Simulation summary

Calculations on tetragonal PbAl2TiO6 (space group P4/mmm, tetragonal) (external pressure of 10 GPa) with DFT-HSE06 yield a calculated E_g (direct) of 1.835 eV.
Calculations on MnFeCo4Ni2 (space group P3m1) with DFT (LDA) yield a magnetic moment per atom of 0.98 μB/atom.